## AlGaSe$_{3}$, Sn replacing Ga in a sheet, 1 of 6 replaced
WC results
theoretical widest gap near the Fermi level: 1.168 eV
theoretical gap between filled and empty levels: 0.215 eV

## VCsI$_{3}$ (P6$_{3}$/mmc, hexagonal), neutral vanadium self-interstitial, 30-atom supercell, elemental reference states
PET-OMat-S+D3(BJ) (machine-learned potential) results
remark: not the ground state
formation energy: 2.82 eV